Computed values

When a C atom (in C12H33N4Ti; bonded to 3 H and N; one of 4 alike) of reacted Ti(NEtMe)4 (turned into C12H33N4Ti (with H from the slab, on O)) on (101)-oriented α-cristobalite SiO2 with a single-silanol surface concentration of 4.9 × 10¹⁴ cm⁻² (coverage 0.61 per nm²) is calculated with HSE06 ΔSCF on r²SCAN+rVV10 geometries (remark: not checked against measurements; other products may be lower), the core-level C 1s binding-energy shift (relative to C bonded to 3 H and N in gaseous Ti(NEtMe)4, a mean over 4 such atoms) is 0.02 eV.

We ran PBEsol ΔSCF on r²SCAN+rVV10 geometries on a C atom (bonded to 3 H and C; C-C 1.50 Å) of intact adsorbed Si(OEt)4 on fluorinated monoclinic HfO2(-111), with 18.3 F per nm² (coverage 0.76 per nm²) (remark: not checked against measurements; the surface is metastable, as it has a lower form; a bond of the surface opens) and found that its core-level C 1s binding-energy shift (relative to C bonded to 3 H and C in gaseous Si(OEt)4) is 0.60 eV.